Calculated properties

Formula, Symmetry, Method, Result
monoclinic SnNiCu2Se4, C2, r2SCAN meta-GGA, largest sphere-integrated spin magnetic moment 1.18 μB
Mg2TeS, R3m, r²SCAN+rVV10, formation energy per atom -1.27 eV per atom
tetragonal Pt2ErSi2, I4/mmm, r2SCAN meta-GGA, (ρλ)_max (worst transport axis) 12.5 ×10⁻¹⁶ Ω m²
orthorhombic V2TaP, Cmcm, r2SCAN meta-GGA, formation energy per atom -0.78 eV per atom
triclinic Ca2CuTe4O10F2, P-1, r²SCAN+U, calcium electric field gradient (Vzz) 1.81 ×10²¹ V/m²; Ca quadrupolar asymmetry parameter ηQ 0.66; magnitude of CQ(Ca) 1.79 MHz; highest NQR transition frequency for Ca 0.365 MHz; copper electric field gradient (Vzz) -8.60 ×10²¹ V/m²; Cu quadrupolar asymmetry parameter ηQ 0.13
hexagonal AgDyGe, P-62m, r2SCAN meta-GGA, solar absorptance αs (opaque) 51 %; visible transmittance T_vis at a film thickness of 10 nm 24 %; hyperbolic window width 0.00 eV; mean imaginary part of the interband dielectric function from 800 to 2500 nm 18
orthorhombic ZrMnSr2Se5, Cmc21, HSE06 hybrid DFT, calculated band gap 1.24 eV
monoclinic Bi2Sc4SbAs, P2/m, r²SCAN+rVV10, formation energy per atom -1.09 eV per atom
AgMn(IO3)4, P-1, HSE06 hybrid DFT, calculated band gap 3.24 eV
cubic AuPdSrBa, F-43m, r2SCAN meta-GGA, formation energy per atom -0.63 eV per atom
orthorhombic Pd5Ir, Cmmm, r2SCAN meta-GGA, mean Bader atomic volume of iridium 16.3 Å^3; mean Bader atomic volume of palladium 14.5 Å^3
tetragonal NaBrF4, I4/mcm, r²SCAN shifted to the HSE06 gap, ordinary index no at 589 nm (E ⊥ c) 1.62; refractive index nc at 589 nm 1.85
monoclinic Sn2UNa3S6, C2/m, r2SCAN meta-GGA, electron effective mass m* 17.00 m0
Hf2Co3Si4, Cmce, r2SCAN meta-GGA, imaginary part of the dielectric constant due to interband transitions at 3 eV 13; imaginary part of the dielectric constant due to interband transitions at 5 eV 12
monoclinic InLiK2Br6, P21/c, r²SCAN+rVV10, mean atoms-in-molecules (AIM) charge on K 0.85 e; mean atoms-in-molecules (AIM) charge on Li 0.92 e; mean atoms-in-molecules (AIM) charge on In 1.55 e; mean atoms-in-molecules (AIM) charge on Br -0.69 e
monoclinic BiYK2Te4, P2/m, r²SCAN+rVV10, C44 22.0 GPa; C55 22.1 GPa; C66 22.7 GPa; C15 -10.1 GPa; C25 10.3 GPa; C35 0.2 GPa